First-principles data

Task: estimate the WC result for CaC2 (space group I4/mmm, No. 139) (-1.2% biaxial strain in the (110) plane).
Answer: hole mass (harmonic mean over directions) 2.229 m_e

Task: estimate the PBEsol result for Na2PbI4 (space group Imma) (Imma order with 62% unlike pairs).
Answer: hole mass (harmonic mean over directions) 0.148 m_e and energy relative to the Cmmm order 51.35 meV/atom